First-principles data

At the DFT (r2SCAN) level, C8H9NO9Zn (space group P-1) shows a r2SCAN gap without the coupling of 2.63 eV.
According to DFT (r2SCAN), Rb2BaCdP2 (space group Pmc21) has a r2SCAN gap without the coupling of 0.44 eV.
According to DFT (r2SCAN), Rb4Mo5O15(SeO3)2·2H2O (space group C2) has a r2SCAN gap without the coupling of 3.12 eV.
According to DFT (r2SCAN), KBa2IO6 (space group R-3) has a r2SCAN gap without the coupling of 3.71 eV.